r²SCAN+rVV10+SOC run on Zr₂SnS₆ [P3̄m1] finished: calculated width of the largest electronic gap close to E_F = 1.203 eV, calculated gap between the highest occupied and lowest unoccupied levels = 1.203 eV